According to HSE06, Ca2GeS4 (Ama2, #40) has a calculated least direct gap of 3.62 eV and a calculated band gap with spin-orbit coupling of 3.62 eV. According to r²SCAN, Mn3Ni (I4/mmm, #139) has a log moment slope with log volume of 0.57 and a hydrostatic bulk modulus of 110 GPa. At the r²SCAN level, TlLuNb6Cl18 (R3) shows a mean Bader basin volume (Tl) of 32.0 Å³, a mean Bader basin volume (Lu) of 13.5 Å³, a mean Bader basin volume (Nb) of 13.8 Å³ and a mean Bader basin volume (Cl) of 27.3 Å³. According to r²SCAN, CrMn2Co (P4/mmm, #123) has a resistivity times mean free path along worst axis of 70.7 ×10⁻¹⁶ Ω m² and a spin polarisation of current of 85 %. According to r2SCAN+rVV10, CsCuS6 (P-1) has a nearest neighbours (S–S) of 2.04 Å, a nearest neighbours (Cu–S) of 2.28 Å and a nearest neighbours (Cs–S) of 3.54 Å. According to r²SCAN, La4Rh4O11 (Pm) has a mean Bader basin volume (La) of 17.4 Å³, a mean Bader basin volume (Rh) of 13.3 Å³ and a mean Bader basin volume (O) of 11.2 Å³. At the r²SCAN level, Cu2PtSi (Immm, #71) shows an absorption of a small sphere in water (400 to 700 nm) of 18 μm²/μm³ and an absorption of a small sphere in water (700 to 1350 nm) of 5.3 μm²/μm³. At the r²SCAN level, NbMn4Zn (F-43m, #216) shows an interband ε2 (3 eV) of 18 and an interband ε2 (5 eV) of 9.8. According to r2SCAN+rVV10, Tl3ScSb2S6 (C2/m) has a quadrupole coupling size (Sb) of 5.88 MHz and a highest NQR line (Sb) of 1.72 MHz. According to r2SCAN shifted to the HSE06 gap, SiO2 (C2/m) has a refractive index at long wavelengths of 1.37, an electronic permittivity of 1.88, a refractive index at 589 nm of 1.38, a birefringence at long wavelengths of 0.001, a birefringence at 589 nm of 0.001 and a Abbe number of 87. Measurements on SiO2 (amorphous, fused silica glass) find a refractive index of 1.458 (at 589 nm). Measurements on SiO2 (phase not stated) find an electronic permittivity of 2.3 (square of refractive index). Measurements on SiO2 (quartz (amethyst), P3121) find a size of the birefringence of 0.009 (single crystal). According to r²SCAN, Y2TaRu5Si2 (P4/mbm) has a states at the Fermi level per eV per atom of its element (Y 4d) of 0.21, a states at the Fermi level per eV per atom of its element (Ta 5d) of 0.23, a states at the Fermi level per eV per atom of its element (Ru 4d) of 0.27 and a states at the Fermi level per eV per atom of its element (Si 3p) of 0.19. According to r²SCAN, Zr2MnCoIr2Al2 (P-4m2) has a magnetisation of 0.19 T and a spin polarisation at Fermi level of 11 %. At the r2SCAN+rVV10 level, Hg3CdTe4 (P-43m, #215) shows a mean Bader charge (Hg) of 0.17 e, a mean Bader charge (Cd) of 0.59 e and a mean Bader charge (Te) of -0.28 e. At the r2SCAN+rVV10 level, CdBr2·2H2O (C2/m, #12) shows an energy above hull of 21 meV/atom, a cohesive energy of 3.19 eV/atom and a density of 3.71 g/cm³. At the r²SCAN level, La6MgIn5 (Cmmm) shows a resistivity times mean free path along worst axis of 35.7 ×10⁻¹⁶ Ω m². According to r2SCAN + SOC, CrO2F2 (P21/c) has a valence spin splitting of 0.00 meV, a valence spin splitting coefficient α of 0.00 eV Å, a conduction spin splitting of 0.00 meV and a conduction spin splitting coefficient α of 0.00 eV Å. At the r²SCAN level, Y3Cu2Si3 (Cmcm, #63) shows an electrons per atom (filled shells, Y 4d) of 2.1, a band centre from the Fermi level (filled shells, Y 4d) of -2.41 eV, an electrons per atom (filled shells, Cu 3d) of 9.7, a band centre from the Fermi level (filled shells, Cu 3d) of -3.78 eV, an electrons per atom (filled shells, Si 3p) of 3.3 and a band centre from the Fermi level (filled shells, Si 3p) of -2.82 eV. According to r²SCAN, Zr3C2 (P-3m1, #164) has a wavelength (dip in reflectance) of 490 nm and a reflectance (dip in reflectance) of 38 %. At the r2SCAN+rVV10 level, Cu2HgSiTe2Se2 (C2, #5) shows a hole mass (at 21° from the normal to the ab plane) of 0.15 m_e, a hole mass (along b) of 0.48 m_e and a hole mass (at 21° from a) of 2.2 m_e. According to r²SCAN, Zr4Pt2In5 (P2/m, #10) has a unscreened plasma energy of free electrons of 3.03 eV, a least unscreened plasma energy over polarisations of 2.26 eV, a lowest plasmon of 13.51 eV, a sunlight absorbed by an opaque piece of 43 %, a daylight through a 10 nm film of 20 % and a width of hyperbolic range of 0.00 eV. At the r2SCAN+rVV10 level, C17H10F5FeNO (P21) shows a mean Bader basin volume (N) of 14.5 Å³, a mean Bader basin volume (H) of 5.9 Å³, a mean Bader basin volume (Fe) of 10.3 Å³, a mean Bader basin volume (C) of 9.4 Å³, a mean Bader basin volume (O) of 17.1 Å³ and a mean Bader basin volume (F) of 15.0 Å³. At the r²SCAN level, BaRh2SnGe (I4mm, #107) shows a volume of 22.9 Å³ per atom. According to r²SCAN, ScMgAl2 (Cmcm) has a field gradient Vzz (Sc) of 1.50 ×10²¹ V/m², a field gradient's asymmetry (Sc) of 0.18, a quadrupole coupling size (Sc) of 7.99 MHz, a highest NQR line (Sc) of 1.71 MHz, a field gradient Vzz (Mg) of -0.41 ×10²¹ V/m² and a field gradient's asymmetry (Mg) of 0.84. According to r²SCAN, γ-ZrH (P42/mmc, #131) has an electrons outside the atoms per formula unit of 0.02. According to r²SCAN, LaEuRu4Si4 (P4/mmm, #123) has a mean Bader charge (La) of 1.60 e, a mean Bader charge (Eu) of 1.43 e, a mean Bader charge (Ru) of -1.01 e and a mean Bader charge (Si) of 0.25 e. At the r²SCAN level, YSc5In2 (Pbam, #55) shows a states at the Fermi level of 0.68 per eV per atom. According to r²SCAN, Ti2NbIn (P4/mmm, #123) has an electrons per atom (filled shells, Ti 3d) of 2.8, a band centre from the Fermi level (filled shells, Ti 3d) of -1.16 eV, an electrons per atom (filled shells, Nb 4d) of 4.5, a band centre from the Fermi level (filled shells, Nb 4d) of -1.37 eV, an electrons per atom (filled shells, In 5s) of 1.2 and a band centre from the Fermi level (filled shells, In 5s) of -5.92 eV. According to r²SCAN, NdZnIn (P63/mmc, #194) has an absorption of a small sphere in water (400 to 700 nm) of 16 μm²/μm³ and an absorption of a small sphere in water (700 to 1350 nm) of 7.1 μm²/μm³. According to r2SCAN+rVV10, Co2SbTe2 (P63/mmc, #194) has a nearest neighbours (Co–Te) of 2.54 Å and a nearest neighbours (Co–Sb) of 2.55 Å. At the r²SCAN level, V4MnFe3 (P4/mmm, #123) shows a unscreened plasma energy of free electrons of 4.12 eV, a least unscreened plasma energy over polarisations of 3.10 eV, a lowest plasmon of 15.75 eV, a sunlight absorbed by an opaque piece of 43 %, a daylight through a 10 nm film of 25 % and a width of hyperbolic range of 0.00 eV. At the r²SCAN level, LaAg6In6 (Immm, #71) shows a bulk modulus of 78 GPa. According to r2SCAN+U, ZnMn2GeO6 (R3, #146) has an elastic constant (C11) of 339 GPa, an elastic constant (C12) of 151 GPa, an elastic constant (C13) of 104 GPa, an elastic constant (C33) of 247 GPa, an elastic constant (C44) of 44.8 GPa and an elastic constant (C14) of 16.5 GPa.